We ran PBEsol on tetragonal scandium tantalate (ScTaO4) [P-4m2] (at 2.5 GPa) and found that its cell length a is 3.475 Å, its unit-cell edge length c is 5.114 Å, its volumetric mass density is 7.795 g/cc, its average nearest-neighbor distance ⟨dNN⟩ is 2.013 Å, its minimum distance from Ta to its nearest neighbors is 1.977 Å and its longest Ta bond length in the first coordination shell is 1.977 Å.
We ran PBE on VMoNiGa2 [Cmce] and found that its cell length a is 5.382 Å, its b is 20.82 Å and its unit-cell edge length c is 5.171 Å.
We ran PBEsol on monoclinic CuIn4 intermetallic [C2/m] (at 1.5 GPa) and found that its cell length a is 5.889 Å, its b is 3.179 Å, its unit-cell edge length c is 11.96 Å, its volumetric mass density is 7.984 g/cc, its average nearest-neighbor distance ⟨dNN⟩ is 2.849 Å and its minimum distance from Cu to its nearest neighbors is 2.680 Å.
We ran PBE on hexagonal Tb3NiAlS7 (terbium nickel aluminum sulfide) [P6_3] and found that its cell length a is 9.581 Å and its unit-cell edge length c is 6.173 Å.
When trigonal NaInB2C2 [P-3m1] (at 3 GPa) is calculated with PBEsol, the cell length a is 2.808 Å, the unit-cell edge length c is 9.276 Å, the volumetric mass density is 4.809 g/cc, the average nearest-neighbor distance ⟨dNN⟩ is 1.985 Å, the minimum distance from C to its nearest neighbors is 1.622 Å and the longest C bond length in the first coordination shell is 1.622 Å.
In the lab, unstrained BiFeO3 (rhombohedral R3c) shows a density of 8.33 g/cm³ (powder, X-ray density, XRD Rietveld). In the lab, unstrained BiFeO3 (trigonal, R3c) shows a = 5.588, c = 13.867 Å. When alpha-bismuth ferrite (+1% uniaxial strain along [0001]) is calculated with r²SCAN (remark: not the ground state), the cell length a is 5.590 Å, the unit-cell edge length c is 14.12 Å, the volumetric mass density is 8.157 g/cc, the average nearest-neighbor distance ⟨dNN⟩ is 2.009 Å, the minimum distance from Fe to its nearest neighbors is 1.941 Å and the longest Fe bond length in the first coordination shell is 2.181 Å.
We ran PBE on Al2AsP [P-4m2] (-1% uniaxial strain along [110]) and found that its cell length a is 3.959 Å, its unit-cell edge length c is 5.634 Å, its volumetric mass density is 3.007 g/cc, its average nearest-neighbor distance ⟨dNN⟩ is 2.415 Å, its minimum distance from Al to its nearest neighbors is 2.400 Å and its longest Al bond length in the first coordination shell is 2.459 Å.
Experiment gives unstrained HMnO2 (manganite, P21/c) a density of 4.33 g/cm³ (single crystal). We ran LDA on monoclinic HMnO2 [P2_1/c] (+1.5% uniaxial strain along [100]) and found that its cell length a is 5.114 Å, its b is 4.703 Å, its unit-cell edge length c is 5.031 Å, its volumetric mass density is 5.303 g/cc, its average nearest-neighbor distance ⟨dNN⟩ is 1.372 Å and its minimum distance from O to its nearest neighbors is 1.165 Å.